Computed values

With r²SCAN, we obtain for orthorhombic Co₃Ga₂Ge in Cmmm (spins ferromagnetic) a net magnetization of 0.31 μB per atom.

With MACE-MPA-0 (machine-learned potential), we obtain for orthorhombic Mg₂Zn₃O₅ in Imm2 (-3% biaxial strain in the (001) plane) an E_strained − E_unstrained of 8.015 meV/atom and an avg. in-plane stress (+ = tension) of -3.560 GPa.

Calculations on orthorhombic Ag₂Te₂O₇ in Imma with PBEsol (remark: doubtful: the average over energy may be far from the value at the Fermi level itself, and can even change the other way) yield a D(E) averaged from about 0.4 eV below to about 0.4 eV above E_F of 0.330 states/eV per atom.

With HISS, we obtain for tetragonal Ti₂Fe₂Ir₂SnAl in P4̄m2 (-3% uniaxial strain along [110]) (remark: doubtful: the cells may be in different spin or electronic states, so their differences needn't come from the stated change) a volume of 13.8 Å³/atom.

With MACE-MPA-0 (machine-learned potential), we obtain for monoclinic Pb₃STeSe in C2/m (+2.4% biaxial strain in the (100) plane) an E_strained − E_unstrained of 5.288 meV/atom and an avg. in-plane stress (+ = tension) of 1.066 GPa.

With CHGNet 0.3.0 (machine-learned potential), we obtain for MnZrF6 in R-3 (remark: without LO-TO splitting) an ω_max(Γ) of 616 cm⁻¹.

Calculations on K2Au in P6/mmm (on the lattice of K2Cu) with PBEsol yield a D(E) averaged from about 0.2 eV below to about 0.2 eV above E_F of 0.361 states/eV per atom, a Fermi velocity averaged over the Fermi surface of 6.702 10⁵ m/s, a C11 of 11.00 GPa, a C12 of 18.95 GPa, a C13 of 1.16 GPa and a C33 of 22.74 GPa.

With PBEsol, we obtain for rhombohedral Pb₅Se₄Te in R3m an effective mass of electrons of 0.35 mₑ.